Computed values

| crystal | symmetry | theory | result |
|---|---|---|---|
| BaCdO2 | P3121 | r²SCANh | calculated E_g^dir 2.85 eV; D_calc 6.00 g cm⁻³; ΔE vs. competing phases 64 meV/atom |
| PbGa2O4 | Ama2 | DFT-PBE | D_calc 6.14 g cm⁻³; cohesion energy 4.60 eV atom⁻¹ |
| NiSiP2 | P-1 | DFT-PBE | ΔE_f -0.31 eV atom⁻¹ |
| Rb2CuMnCl6 | P4/mbm | r²SCAN+rVV10 | D_calc 3.47 g cm⁻³; cohesion energy 3.43 eV atom⁻¹; DOS at the Fermi level 0.064 per eV per atom |
| CrMn | P4/nmm | DFT-r2SCAN | volume per atom 14.1 A^3/atom |
| RbAgF3 | I4/mcm | DFT-r2SCAN | maximum spin polarization of the current over all directions 0.0 %; maximum altermagnetic spin splitting 0.00 eV; avg. altermagnetic splitting ΔE_avg 0.000 eV |
| KAs4O6Br | P6/mmm | DFT-PBE | magnetization M 0.00 Bohr magnetons per atom |
| RhPdBi4 | I422 | DFT-r2SCAN | shear modulus G 15 GPa; Young's modulus 44 GPa |